Calculated properties

Task: estimate the HSE06 result for Cs1 H1 O1 (100) (Pnma, no. 62) (11.0-Å-thick slab).
Answer: calculated smallest direct gap 3.935 eV

Task: estimate the HISS+SOC result for GaAlNSb (Cc).
Answer: calculated smallest direct gap 1.912 eV

Q: What does HSE06 give for a freestanding sheet of copper molybdenum selenide Cu₂MoSe₄ (I-42m, no. 121) (3-layer)?
A: The calculated smallest direct gap is 1.994 eV.

Task: estimate the r²SCAN result for a sheet of PbSnSSe (Pm) (2 layers) (remark: doubtful: the gap is so narrow that the bands may be crossed or inverted).
Answer: calculated smallest direct gap 0.428 eV